Calculated properties

Q: What does PBEsol on HSE06 geometries give for Pt incorporated on the Ti sublattice (PtTi) in tetragonal TiSrO3 (charge +1, spin 1/2, about C1 symmetry, nucleus: Pt with 6 O at 1.93 to 1.99 Å, part of the defect and with the most spin) (remark: some of the distortion may be the host's own)?
A: The ∫(ρ↑ − ρ↓) dV over the atom's Voronoi cell is 0.358 electrons.

Task: estimate the r²SCAN+rVV10 result for one HCl molecule in ordinary-density a-SiO2 constructed with a bond-switching algorithm (at one cell's bottleneck, in a ring of 7 Si and 7 O atoms, centred 2.27 Å from the nearest atom of the undisturbed glass, closest contact H to O 1.92 Å) (remark: the glass is a bond-switching model; the top is approximate, as no saddle converged).
Answer: jump distance 4.5 Å, largest net host-atom displacement for the hop across the barrier 0.5 Å, migration energy Em for that individual jump from its shallower side, computed with coarser settings 0.60 eV and energy barrier for that single jump from its lower-energy side at coarser settings 0.65 eV

Q: What does r²SCAN+rVV10 give for the reaction Si-C + CH3OH → Si-OCH3 + H-C of one molecule with one Si-C bond in carbon-bridged OSG (SiCOH) with bridging CH2:O = 1:3 (model Si32C16O48H32) (at one 1.86 Å bond picked as typical, with the attacked Si bonded to 2 O and 2 C, and the leaving C to 2 H and 2 Si at angles of 108°, 110° and 118° to the bond, in the product) (remark: the glass is a bond-switching model)?
A: The r(Si_attacked–C_leaving) is 3.59 Å, the Si–O_mol distance at the attacked Si is 1.64 Å, the distance between the O of the molecule and the transferred H is 2.37 Å and the C(leaving)–H(transferred) distance is 1.09 Å.

Task: estimate the optB86b-vdW on r²SCAN geometries result for Ti at a substitutional site (TiW) in W in Pm-3n, #223 (the lowest of the inequivalent sites) (remark: not checked against measurements).
Answer: dissolution energy of Ti, referenced to bulk Ti -0.46 eV

Task: estimate the PBEsol result for N diffusion along the coincidence interface of Ir(111) with O-terminated α-quartz SiO2(0001) (matched at 13:4 surface cells, rotated by 13.9°, SiO2 strained by -0.4% and -0.4%) (remark: the same calculation in r2SCAN missed its lab check; an idealized interface; some host atoms leave their sites in the lowest form).
Answer: Arrhenius activation energy for diffusion along [-101], including any point-defect formation term 1.81 eV, Arrhenius activation energy for diffusion along [1-21], including any point-defect formation term 1.81 eV, activation energy in the easiest direction minus the bulk value -0.30 eV and difference between grain-boundary and bulk activation energies plus segregation energy (lowest-barrier direction) -2.42 eV

Task: estimate the RPBE//rev-vdW-DF2 result for the reaction Si2H6* → SiH3SiH2* + H* on Ni-terminated δ-Ni2Si(100) (axes b < a < c) precovered with 13.4 Si per nm² (1.05 nm² cell) (remark: the surface itself rearranges; the reactant is unbound in this method, so this means little).
Answer: forward activation barrier from the adsorbed reactant 0.62 eV

Task: estimate the optB86b-vdW on r²SCAN geometries result for Sc diffusion by exchange with a vacancy in TiC in Fm-3m, #225 (on Ti's site, paired with a vacancy of Ti) (remark: not checked against measurements; an upper bound; a lower path may be missing; activation energies built on it missed their lab check).
Answer: migration energy for three-dimensional diffusion 6.01 eV and energy of the highest solute–vacancy exchange transition state above the lowest-energy solute–vacancy pair 3.79 eV

Q: What does HSE06+D3(BJ)//r²SCAN+rVV10 give for Fe_4 cluster on the bare buckled-dimer Si(100) surface in its p(2×2) cell (unreacted with the surface) (remark: the same calculation in r2SCAN+rVV10 missed its lab check; an atom lies within the surface; may include a change of the surface itself; the lowest form lies wholly beneath the top layer; the two forms lie at unlike depths, so it's no preference of shape; another search's cluster is lower in this method; rests on an intact structure that is metastable against reacting with the surface; its magnetic state differs between methods; the flat form isn't level)?
A: The heaped or upright minus flat-lying energy difference is -0.14 eV.

Q: What does r2SCAN give for a Zn atom (bonded to 4 O; 3.48 Å from the defect) at interstitial H (charge -1; as H on metal; nearest metals Zn at 1.6 Å, Zn at 1.7 Å, Zn at 2.9 Å, Zn at 3.1 Å and Zn at 3.2 Å) in amorphous In-Ga-Zn-O (In:Ga:Zn = 1:3:6) (remark: not checked against measurements; a learned potential made the glass; usually not the lowest form at this charge; includes a lasting rearrangement of the glass; without the cell's charged background, about 0.2 eV higher per unit of positive charge; with the core hole its sign may differ)?
A: The initial-state Zn 1s core-level binding energy shift relative to the Zn average in the defect-free film is 0.12 eV and the Zn 1s binding energy shift in the initial-state approximation, relative to the same atom without the defect is 0.01 eV.

Task: estimate the RPBE//rev-vdW-DF2 result for COOH on the Ru(0001) surface at a 2,4-dimethylpentadienyl precoverage of 1.3 nm⁻² (1.59 nm² cell, dmpd: 2,4-dimethylpentadienyl) (remark: the same calculation in rev-vdW-DF2 missed its lab check on clean surfaces).
Answer: formation energy referenced to gas-phase H2O, CH4 and H2 1.86 eV

Q: What does DD-r²SCAN give for the F–Al complex (FO–AlSi) in zircon-type HfSiO4 (in its lowest form at each charge) (remark: not checked against measurements)?
A: The minimum principal component of the elastic dipole tensor for q = 0 (positive = expansive) is 2.3 eV, the middle principal value of the elastic dipole tensor Pij at q = 0 (positive = expands the crystal) is 6.4 eV and the elastic dipole tensor, max. principal value (q = 0, > 0 for expansion) is 12.3 eV.

Q: What does detailed balance with unit sticking on rev-vdW-DF2 give for CH3CHCH2 on a C54 TiSi2(131) surface terminated by both Si and Ti atoms (indexed with a < b < c) (remark: this method missed its lab check on binding energies)?
A: The lg(k_des/s⁻¹) at T = 200 °C is 4.9, the lg(k_des/s⁻¹) at T = 300 °C is 7.2 and the lg(k_des/s⁻¹) at T = 400 °C is 8.8.

Task: estimate the PBEsol on HSE06 geometries result for the vacancy–Ti complex (VO–TiHf) in polar orthorhombic HfO2 in Pca21, #29 (charge -2, spin 1, on the O site with 4 Hf at a mean 2.18 Å, about C1 symmetry, nucleus: Hf with 6 O at 2.06 to 2.22 Å, 3.21 Å from the atom with the most spin) (remark: the electron may be partly the host's own).
Answer: ∫(ρ↑ − ρ↓) dV over the atom's Voronoi cell 0.070 electrons

Task: estimate the HISS result for Pd incorporated on the Ge sublattice (PdGe) in rutile GeO2 in P42/mnm, #136 (net spin 0 μB at charge 0 and 1 μB at charge -1) (remark: such values missed their lab check).
Answer: structural relaxation energy of the q = 0 state from the atomic positions of the q = -1 state 1.16 eV, S (q = 0, from the q = -1 geometry) 16, effective vibrational energy ħΩ of the charge 0 state along the 0/-1 configuration coordinate 69 meV, structural relaxation energy of the q = -1 state from the atomic positions of the q = 0 state 1.23 eV, S (q = -1, from the q = 0 geometry) 17 and effective vibrational energy ħΩ of the charge -1 state along the 0/-1 configuration coordinate 68 meV

Q: What does HSE06 on r²SCAN geometries give for a Ga atom (neighbours O at 1.86, 1.89, 1.93 and 2.17 Å; H at 1.65 Å; nearest metal Ga at 3.16 Å; 1.65 Å from the defect) at an O vacancy holding one H (charge 0; as H on metal; the missing O was bonded to 2 In and 2 Ga; nearest metals Ga at 2.0 Å, Ga at 2.0 Å, In at 2.5 Å, In at 2.5 Å and In at 3.5 Å) in amorphous In-Ga-Zn-O (In:Ga:Zn = 2:3:1) (remark: not checked against measurements; a learned potential made the glass; this method's Ga and In couplings were 30 to 70% too small in two measured radicals; the isotropic part lacks core polarization; this form is never the stable one in HSE06)?
A: The ⁶⁹Ga isotropic HFC constant is 291 MHz, the principal value of A(⁶⁹Ga) with the smallest magnitude is 277 MHz, the gallium-69 principal hyperfine parameter A of intermediate magnitude is 278 MHz and the largest-magnitude principal value of the ⁶⁹Ga hyperfine tensor is 318 MHz.

Q: What does r²SCAN+rVV10 give for the band of the skeletal bend at Mo bonded to four N (mixed with the skeletal bend at N bonded to two C and Mo; 2 modes per cell) at the reacting site after the step N-H* + Mo(NtBu)2(NMe2)2 → N-Mo(NtBu)2(NMe2)* + HNMe2 on NH2/NH-terminated β-Si3N4(0001) (6.0 NH2 nm⁻², 6.0 NH nm⁻²) (1.5 nm² cell) (remark: such values missed their lab check in r2SCAN+rVV10; the product may have lower forms; less sure, as it couples to atoms that were held)?
A: The intensity-weighted mean harmonic frequency is 336 cm^-1 and the harmonic vibrational frequency upon H-to-D isotopic substitution is 295 cm^-1.